Computed values

With DFT-HSE06, we obtain for a Fe_In center (9-fold site) in La5In3O (Fmmm, #69) (1 of 12 replaced) a DOS near EF (about ±0.4 eV) of 0.647 states/eV per atom.
With DFT (LDA), we obtain for RuZn4Cd2 (I4/mmm, #139) a DOS near EF (about ±0.4 eV) of 0.364 states/eV per atom.
With DFT-HSE06, we obtain for a Ni_Co^{0} center (next to 8 Co, 2 Cu and 2 Ni) in Co4NiCu (R3, #146) (24-atom simulation cell) (remark: doubtful: the cells may be in different spin or electronic states, so their differences needn't come from the stated change) a DOS near EF (about ±0.4 eV) of 0.255 states/eV per atom, a DOS spin polarization near EF of -16.32 %, a total spin magnetic moment of the cell of 33.28 μB and a highest spin magnetic moment among all atomic sites of 2.149 μB.
With DFT (LDA), we obtain for HfVN2 (P4/mmm, #123) a DOS near EF (about ±0.4 eV) of 0.795 states/eV per atom.
With DFT-PBEsol, we obtain for a neutral Rh-on-Fe antisite in FeRhNi6 (P4/mmm) (32-atom cell) a DOS near EF (about ±0.4 eV) of 1.362 states/eV per atom, a DOS spin polarization near EF of -42.25 %, a total spin magnetic moment of the cell of 28.11 μB and a highest spin magnetic moment among all atomic sites of 2.895 μB.
With r2SCAN+D3(BJ)-ATM, we obtain for a Li_i^{0} center in BaAg2IrF8 (P2/m, #10) (36-atom simulation cell) (remark: doubtful: the average over energy may be far from the value at the Fermi level itself, and can even change the other way) a DOS near EF (about ±0.4 eV) of 0.233 states/eV per atom.
With DFT-r2SCAN, we obtain for P substituting for Se in Ta2CrS5Se (Cm) (1 in 4) a DOS near EF (about ±0.4 eV) of 0.272 states/eV per atom, a DOS spin polarization near EF of -89.73 %, a total spin magnetic moment of the cell of 9 μB and a highest spin magnetic moment among all atomic sites of 2.452 μB.
Calculations on a Se_Mo center in cubic perovskite BaMoO3 (25% Se doping) with DFT-PBEsol (remark: doubtful: the average over energy may be far from the value at the Fermi level itself, and can even change the other way) yield a DOS near EF (about ±0.4 eV) of 0.325 states/eV per atom.